DFT results

According to SevenNet-0+D3(BJ) (machine-learned potential), UBi2O6 [P-3m1] (+2% biaxial strain in the (0001) plane) has a volume of 14 Å³/atom.
According to HSE06+D3, Ga₂SeS [#8] (-3% uniaxial strain along [100]) has a volume of 25 Å³/atom.
According to DFT-PBEsol, Cs₂PdTeO₆ [#164] has a volume of 19 Å³/atom.
At the rev-vdW-DF2 level, Al₂CuInO₅ [#156] shows a volume of 11 Å³/atom.